Computed values

crystal, symmetry, functional, volume-normalized absorption cross section of a small nanosphere in water (400–700 nm) [μm²/μm³], volume-normalized absorption cross section of a small nanosphere in water (700–1350 nm) [μm²/μm³]
trigonal Au₆Ge₂SiSr₃, P3̄m1, r²SCAN, 16, 6.4
RhAu2Ga8, C2/m, r²SCAN, 12, 2.8
orthorhombic Mg₂Pt₅Rh, Pbam, r²SCAN, 15, 3.2
CoN2Se2, C2/m, r2SCAN+rVV10, 16, 3.7